DFT results

PBEsol run on RbCdSbBr2Cl4 (No. 5) finished: static relative permittivity = 10.6
LDA run on PdPtCuAl (No. 69) finished: calculated bandgap = 0.00 eV
r2SCAN run on SrO2 (Cmcm), Lu substituting for Sr, 1 in 12 (remark: doubtful) finished: unit cell dimension a = 5.203 angstrom, unit cell dimension b = 8.108 angstrom
HSE06 run on Co3Pt4Ni2, thin film exposing the (100) face, thickness ≈ 8 Å, indices referred to the ordered cell, Al substituted for the outermost Pt finished: calculated bandgap = 0.00 eV
DD-r²SCANH run on alpha-PbO finished: calculated max. energy gap near E_F = 2.369 eV, calculated E_gap (HOMO-LUMO) = 2.369 eV; vs experiment: band gap = 1.9 eV (litharge (α, tetragonal))
HSE06 run on Sn4C2PSe (Amm2) finished: density of states N(E) averaged over approximately E_F ± 0.4 eV = 0.161 states/eV per atom
PBEsol run on RbCdInI6 (P312) finished: cell volume per atom = 44.6 Å³ per atom
r2SCAN run on Al6Ge5 (No. 167), Mg-for-Ge substitution (MgGe) (4-fold site), 1 of 20 replaced finished: unit cell dimension a = 11.55 angstrom, lattice constant c = 11.59 angstrom, average distance from the dopant site to its 4 nearest neighbors = 2.752 angstrom, ΔV/V (per-atom volumes) = 1.071 %
HSE06 run on Sc4GaTe2Se (P2/m), neutral Te interstitial, 32-atom cell, from the pure elements (remark: doubtful: it includes the strain energy of another functional's geometry) finished: energy of formation = 2.13 eV
HISS run on IrPtGe2 (No. 11), (010) face, t_film = 7.4 Å finished: work function φ = 4.88 eV
PBEsol run on HgZn5S3Se3 (No. 25), neutral Se vacancy (VSe) (site 2 of 3), 24 atoms per supercell finished: calculated max. energy gap near E_F = 0.894 eV, calculated E_gap (HOMO-LUMO) = 0.894 eV
LDA run on KCrSeTe (No. 160) finished: largest local spin magnetic moment μ_spin = 3.502 μ_B
r2SCAN run on Ca8PtIn2 (No. 12), (001) face, t_film = 20.2 Å finished: ⟨d_NN⟩ = 3.062 angstrom, slab thickness between the outermost nuclei = 18.87 angstrom, minimum interatomic distance = 2.811 angstrom
PBEsol run on AgIn3 (No. 221) (remark: doubtful) finished: density of states N(E) averaged over approximately E_F ± 0.4 eV = 0.407 states/eV per atom
rev-vdW-DF2 run on ordered In0.5Ga0.5Se (No. 156) finished: calculated max. energy gap near E_F = 0.210 eV, calculated E_gap (HOMO-LUMO) = 0.210 eV
PBEsol run on HfIr5Al4 (No. 123), Ag-for-Ir substitution (AgIr) (13-fold site), 1 of 20 replaced finished: energy of substitution = 1.84 eV